Calculations on gaseous COBr2 (name: carbonyl bromide) with PBE0-D3(BJ)//ωB97X-D3(BJ) yield a VIE of 10.73 eV.

Calculations on F-43m 3C-SiC with 0.926% Sb occupancy of the C site (4.5×10²⁰ cm⁻³) (regularly spaced neutral dopants, constrained to the pristine r2SCAN cell, no SO coupling) with r²SCAN (remark: not checked against measurements) yield a free-electron density normalized to the dopant density (n/N_dop) of 1.